First-principles data

| Formula | Space group | Case | Method | Result |
|---|---|---|---|---|
| Ga4N3As | P3m1 | -1.5% biaxial strain in the (10-10) plane | SevenNet-l3i5 (machine-learned potential) | energy relative to the unstrained cell 3.349 meV/atom; mean in-plane stress, positive in tension -2.684 GPa |
| CuNiTe | F-43m, cubic | -3% biaxial strain in the (001) plane | PET-OMat-S (machine-learned potential) | energy relative to the unstrained cell 6.051 meV/atom; mean in-plane stress, positive in tension -1.916 GPa |
| bronze-phase titanium dioxide | - | +1% uniaxial strain along [001] | PET-OMAD-S (machine-learned potential) | energy relative to the unstrained cell 0.704 meV/atom; uniaxial stress, positive in tension 1.941 GPa |
| YLaK2O4 | P2/m, monoclinic | +2.25% shear strain between [010] and [001] | SevenNet-0 (machine-learned potential) | energy relative to the unstrained cell 0.742 meV/atom; shear stress 0.599 GPa |